Calculated properties

intermetallic TiV3Ni12 in P4/mmm by r2SCAN → density 8.54 g cm⁻³, energy above the convex hull of competing phases 13 meV/atom, E_coh 4.93 eV per atom, DOS(E_F) 0.58 per eV per atom
lithium scandate in R-3m by r2SCAN → bulk modulus B 117 GPa